- a-Ga-Zn-O (cation ratio Ga:Zn = 1:1), O atom (bonded to 2 Ga and 2 Zn; 3.53 Å from the defect) at interstitial H (charge -1; as H on metal; nearest metals Zn at 1.6 Å, Zn at 1.8 Å, Ga at 3.1 Å, Ga at 3.2 Å and Zn at 3.3 Å): DFT-r2SCAN (remark: such values missed their lab check; a learned potential made the glass; usually not the lowest form at this charge) C_Q(¹⁷O) 1.73 MHz, asymmetry parameter of the nuclear quadrupole interaction 0.47
- amorphous In-Ga-Zn oxide (In:Ga:Zn = 2:3:1), O atom (bonded to 3 In; 2.60 Å from the defect) at interstitial H (charge -1; as a hydroxyl; nearest metals Ga at 2.3 Å, Zn at 2.5 Å, Zn at 2.8 Å, Ga at 2.9 Å and In at 2.9 Å): DFT-r2SCAN (remark: such values missed their lab check; a learned potential made the glass; it may ionize in a larger cell; metals trap two of the electrons, and in HSE06 such forms are almost never as stable as charge +1) C_Q(¹⁷O) 3.76 MHz, asymmetry parameter of the nuclear quadrupole interaction 0.21
- amorphous phase of In-Ga-Zn-O with 1:4:1 cation stoichiometry, O atom (bonded to 1 In and 2 Ga; 3.70 Å from the defect) at an O vacancy (charge 0; the missing O was bonded to 3 Ga; nearest metals Ga at 1.5 Å, Ga at 1.7 Å, Ga at 2.5 Å, Ga at 3.3 Å and Ga at 3.5 Å): LAK on r2SCAN geometries (remark: such values missed their lab check; a learned potential made the glass) C_Q(¹⁷O) 4.56 MHz
- a-In-Zn-O (cation ratio In:Zn = 2:1), O atom (bonded to 3 In; 3.86 Å from the defect) at an O vacancy holding two H (charge +2; as one H on metal and a hydroxyl; the missing O was bonded to 2 In and 2 Zn; nearest metals Zn at 2.2 Å, In at 2.2 Å, Zn at 2.3 Å, In at 2.6 Å and In at 2.9 Å): HSE06 on r2SCAN geometries (remark: such values missed their lab check; a learned potential made the glass; includes a lasting rearrangement of the glass) C_Q(¹⁷O) 4.98 MHz
- a-Ga-Zn-O (cation ratio Ga:Zn = 1:5), O atom (bonded to 1 Ga and 3 Zn; 3.17 Å from the defect) at an O vacancy holding one H (charge +1; as H on metal; the missing O was bonded to 1 Ga and 3 Zn; nearest metals Ga at 1.7 Å, Zn at 2.0 Å, Zn at 2.3 Å, Zn at 2.4 Å and Zn at 3.4 Å): DFT-r2SCAN (remark: such values missed their lab check; a learned potential made the glass) C_Q(¹⁷O) 3.01 MHz, asymmetry parameter of the nuclear quadrupole interaction 0.12
- a-In-Ga-O (cation ratio In:Ga = 2:1), O atom (bonded to 3 In and 1 Ga at 1.89 to 2.44 Å), pristine, quenched model 6: HSE06 on r2SCAN geometries (remark: such values missed their lab check; a learned potential made the glass) C_Q(¹⁷O) -2.84 MHz
- a-In-Zn-O (cation ratio In:Zn = 1:1), O atom (bonded to 2 In and 2 Zn; 3.82 Å from the defect) at interstitial H (charge +1; as a hydroxyl; nearest metals Zn at 2.3 Å, Zn at 2.3 Å, Zn at 2.6 Å, In at 2.6 Å and In at 2.8 Å): LAK on r2SCAN geometries (remark: such values missed their lab check; a learned potential made the glass) C_Q(¹⁷O) 3.21 MHz
- a-In-Ga-O (cation ratio In:Ga = 1:5), O atom (bonded to 3 Ga; 3.27 Å from the defect) at interstitial H (charge +1; as a hydroxyl; nearest metals Ga at 2.4 Å, Ga at 2.5 Å, Ga at 2.7 Å, Ga at 2.7 Å and In at 3.5 Å): HSE06 on r2SCAN geometries (remark: such values missed their lab check; a learned potential made the glass; includes a lasting rearrangement of the glass) C_Q(¹⁷O) 5.06 MHz
- a-Ga-Zn-O (cation ratio Ga:Zn = 2:1), O atom (bonded to 3 Ga; 3.95 Å from the defect) at interstitial H (charge +1; as a hydroxyl; nearest metals Ga at 2.2 Å, Ga at 2.4 Å, Ga at 2.6 Å, Ga at 3.1 Å and Zn at 3.3 Å): DFT-r2SCAN (remark: such values missed their lab check; a learned potential made the glass) C_Q(¹⁷O) 5.37 MHz, asymmetry parameter of the nuclear quadrupole interaction 0.48
- amorphous phase of In-Ga-Zn-O with 1:2:1 cation stoichiometry, O atom (bonded to 1 In, 2 Ga and 1 Zn; 3.00 Å from the defect) at an O vacancy holding one H (charge -1; as H on metal; the missing O was bonded to 2 Ga and 1 Zn; nearest metals Ga at 1.4 Å, Ga at 2.1 Å, Zn at 2.6 Å, Ga at 2.9 Å and Ga at 3.1 Å): DFT-r2SCAN (remark: such values missed their lab check; a learned potential made the glass; it may ionize in a larger cell; metals trap two of the electrons, and in HSE06 such forms are almost never as stable as charge +1) C_Q(¹⁷O) 2.24 MHz, asymmetry parameter of the nuclear quadrupole interaction 0.18
- a-In-Zn-O (cation ratio In:Zn = 1:2), O atom (bonded to 3 In and 1 Zn; 3.20 Å from the defect) at interstitial H (charge -1; as a hydroxyl; nearest metals In at 2.4 Å, Zn at 2.5 Å, Zn at 2.5 Å, In at 2.6 Å and Zn at 3.4 Å): LAK on r2SCAN geometries (remark: such values missed their lab check; a learned potential made the glass; it may ionize in a larger cell; metals trap two of the electrons, and in HSE06 such forms are almost never as stable as charge +1) C_Q(¹⁷O) 2.91 MHz
- amorphous phase of In-Ga-Zn-O with 1:3:6 cation stoichiometry, O atom (bonded to 1 In, 1 Ga and 1 Zn; 3.16 Å from the defect) at an O vacancy (charge 0; the missing O was bonded to 4 Zn; nearest metals Zn at 1.6 Å, Zn at 1.8 Å, Zn at 1.9 Å, Zn at 2.6 Å and Ga at 3.5 Å): HSE06 on r2SCAN geometries (remark: such values missed their lab check; a learned potential made the glass) C_Q(¹⁷O) 5.84 MHz
- amorphous Ga-Zn oxide (Ga:Zn = 5:1), O atom (bonded to 2 Ga and 1 Zn; 3.30 Å from the defect) at interstitial H (charge -1; as a hydroxyl; nearest metals Ga at 2.4 Å, Ga at 2.6 Å, Zn at 2.7 Å, Ga at 3.0 Å and Ga at 3.2 Å): DFT-r2SCAN (remark: such values missed their lab check; a learned potential made the glass; metals trap two of the electrons; includes a lasting rearrangement of the glass) C_Q(¹⁷O) 5.37 MHz, asymmetry parameter of the nuclear quadrupole interaction 0.22
- amorphous In-Zn oxide (In:Zn = 1:3), O atom (bonded to 1 In and 3 Zn; 2.87 Å from the defect) at interstitial H (charge -1; as H on metal; nearest metals Zn at 1.6 Å, Zn at 1.9 Å, In at 2.2 Å, Zn at 3.0 Å and Zn at 3.1 Å): DFT-r2SCAN (remark: such values missed their lab check; a learned potential made the glass; usually not the lowest form at this charge) C_Q(¹⁷O) 1.08 MHz, asymmetry parameter of the nuclear quadrupole interaction 0.72
- amorphous phase of In-Ga-Zn-O with 2:1:3 cation stoichiometry, O atom (bonded to 1 In, 1 Ga and 2 Zn at 1.86 to 2.25 Å), pristine, quenched model 6: DFT-r2SCAN (remark: such values missed their lab check; a learned potential made the glass) C_Q(¹⁷O) -2.52 MHz, asymmetry parameter of the nuclear quadrupole interaction 0.69
- amorphous In2O3, O atom (bonded to 3 In at 2.04 to 2.13 Å), defect-free, quenched sample 7: HSE06 on r2SCAN geometries (remark: such values missed their lab check; a learned potential made the glass) C_Q(¹⁷O) 5.36 MHz
- a-In-Zn-O (cation ratio In:Zn = 5:1), O atom (bonded to 3 In at 2.06 to 2.22 Å), pristine, quenched model 7: DFT-r2SCAN (remark: such values missed their lab check; a learned potential made the glass) C_Q(¹⁷O) 4.39 MHz, asymmetry parameter of the nuclear quadrupole interaction 0.70
- amorphous Ga₂O₃, O atom (bonded to 3 Ga; 3.00 Å from the defect) at interstitial H (charge -1; as H on metal; nearest metals Ga at 1.5 Å, Ga at 2.5 Å, Ga at 2.8 Å, Ga at 3.2 Å and Ga at 3.4 Å): DFT-r2SCAN (remark: such values missed their lab check; a learned potential made the glass; usually not the lowest form at this charge) C_Q(¹⁷O) 3.42 MHz, asymmetry parameter of the nuclear quadrupole interaction 0.77
- amorphous In-Ga oxide (In:Ga = 3:1), O atom (bonded to 2 In and 2 Ga at 1.93 to 2.27 Å), defect-free, quenched sample 8: HSE06 on r2SCAN geometries (remark: such values missed their lab check; a learned potential made the glass) C_Q(¹⁷O) 1.07 MHz
- a-Ga-Zn-O (cation ratio Ga:Zn = 1:2), O atom (bonded to 4 Zn; 3.34 Å from the defect) at interstitial H (charge -1; as a hydroxyl; nearest metals Zn at 2.4 Å, Zn at 2.4 Å, Zn at 2.4 Å, Zn at 2.7 Å and Ga at 2.9 Å): LAK on r2SCAN geometries (remark: such values missed their lab check; a learned potential made the glass; it may ionize in a larger cell; metals trap two of the electrons, and in HSE06 such forms are almost never as stable as charge +1; includes a lasting rearrangement of the glass) C_Q(¹⁷O) -1.14 MHz
- a-InGaZnO₄ cooled at a rate of 270 × 10¹² K/s, O atom (bonded to 3 In and 1 Zn; 2.78 Å from the defect) at interstitial H (charge -1; as a hydroxyl; nearest metals In at 2.4 Å, In at 2.6 Å, Zn at 2.6 Å, Zn at 2.8 Å and Ga at 2.9 Å): LAK on r2SCAN geometries (remark: such values missed their lab check; a learned potential made the glass; it may ionize in a larger cell; metals trap two of the electrons, and in HSE06 such forms are almost never as stable as charge +1; includes a lasting rearrangement of the glass) C_Q(¹⁷O) 3.38 MHz
- amorphous phase of In-Ga-Zn-O with 3:2:1 cation stoichiometry, O atom (bonded to 2 In and 1 Ga; 3.02 Å from the defect) at an O vacancy holding one H (charge +1; as H on metal; the missing O was bonded to 2 In, 1 Ga and 1 Zn; nearest metals Ga at 1.9 Å, Zn at 2.1 Å, In at 2.3 Å, In at 2.7 Å and In at 3.2 Å): LAK on r2SCAN geometries (remark: such values missed their lab check; a learned potential made the glass) C_Q(¹⁷O) 2.76 MHz
- amorphous In-Ga-Zn oxide (In:Ga:Zn = 1:3:2), O atom (bonded to 1 Ga and 2 Zn; 2.64 Å from the defect) at an O vacancy with one H 2.2 Å away (charge -1; as H on metal; the missing O was bonded to 3 Ga; the metals nearest to the vacant site are Ga at 1.6 Å, Ga at 1.6 Å, Ga at 2.5 Å, Ga at 3.2 Å and Ga at 3.3 Å): LAK on r2SCAN geometries (remark: such values missed their lab check; a learned potential made the glass; metals trap two of the electrons, and in HSE06 such forms are almost never as stable as charge +1) C_Q(¹⁷O) 4.57 MHz
- amorphous phase of In-Ga-Zn-O with 5:1:6 cation stoichiometry, O atom (bonded to 2 In and 2 Zn; 3.25 Å from the defect) at interstitial H (charge -1; as H on metal; nearest metals Zn at 1.6 Å, Zn at 1.7 Å, In at 3.1 Å, In at 3.4 Å and Zn at 3.4 Å): LAK on r2SCAN geometries (remark: such values missed their lab check; a learned potential made the glass; usually not the lowest form at this charge; includes a lasting rearrangement of the glass) C_Q(¹⁷O) 2.51 MHz
- a-In-Ga-O (cation ratio In:Ga = 1:1), O atom (bonded to 2 In and 2 Ga; 3.39 Å from the defect) at an O vacancy (charge +2; the missing O was bonded to 3 In and 1 Ga; nearest metals In at 2.4 Å, In at 2.5 Å, Ga at 2.7 Å, In at 2.7 Å and Ga at 3.2 Å): LAK on r2SCAN geometries (remark: such values missed their lab check; a learned potential made the glass; the structure isn't a minimum in HSE06; the sign means little, as η is near 1) C_Q(¹⁷O) -2.79 MHz
- a-In-Zn-O (cation ratio In:Zn = 1:5), O atom (bonded to 2 In and 2 Zn; 3.74 Å from the defect) at interstitial H (charge +1; as a hydroxyl; nearest metals Zn at 2.2 Å, Zn at 2.3 Å, Zn at 2.4 Å, Zn at 2.5 Å and Zn at 2.6 Å): LAK on r2SCAN geometries (remark: such values missed their lab check; a learned potential made the glass) C_Q(¹⁷O) 1.89 MHz
- amorphous phase of In-Ga-Zn-O with 2:1:2 cation stoichiometry, O atom (bonded to 2 In and 1 Zn at 1.91 to 2.15 Å), pristine, quenched model 7: HSE06 on r2SCAN geometries (remark: such values missed their lab check; a learned potential made the glass) C_Q(¹⁷O) -5.45 MHz
- amorphous In-Ga oxide (In:Ga = 1:2), O atom (of a hydroxyl; neighbours Ga at 1.87 Å (which has 4 O), Ga at 1.96 Å (6 O); H at 0.976 Å; 0.98 Å from the defect) at interstitial H (charge +1; as a hydroxyl; nearest metals Ga at 2.4 Å, Ga at 2.5 Å, In at 3.0 Å, Ga at 3.2 Å and Ga at 3.3 Å): LAK on r2SCAN geometries (remark: such values missed their lab check; a learned potential made the glass; includes a lasting rearrangement of the glass) C_Q(¹⁷O) 6.56 MHz, asymmetry parameter of the nuclear quadrupole interaction 0.79
- amorphous phase of In-Ga-Zn-O with 1:1:2 cation stoichiometry, O atom (bonded to 2 Ga and 1 Zn; 2.81 Å from the defect) at an O vacancy holding one H (charge +1; as H on metal; the missing O was bonded to 1 Ga and 2 Zn; nearest metals Ga at 1.9 Å, Zn at 1.9 Å, Zn at 2.5 Å, Ga at 3.3 Å and Zn at 3.4 Å): LAK on r2SCAN geometries (remark: such values missed their lab check; a learned potential made the glass) C_Q(¹⁷O) 4.85 MHz